Computed values

Ni5Pt2Co2Mn3 (Pm, #6), neutral Mn monovacancy (next to 2 Co, 9 Ni and 1 Pt), 24 atoms per supercell, pure elements as reference by PBEsol → ΔEf 2.37 eV
CaCu6Sb4 (P3), neutral Sb vacancy (9-fold site), 33-atom cell, from the pure elements by r2SCAN+SOC (remark: doubtful: it includes the strain energy of another functional's geometry) → ΔEf 1.07 eV
Ir3La8Te4Se (R-3m, #166), neutral Ir on the Te site (site 2 of 2), 32 atoms per supercell, pure elements as reference by r²SCAN → ΔEf 3.70 eV
Pd2Mg4Sr (P42/mnm, #136), neutral Mg monovacancy, 28 atoms per supercell, pure elements as reference by SG4 (remark: doubtful: it includes the strain energy of another functional's geometry) → ΔEf 1.55 eV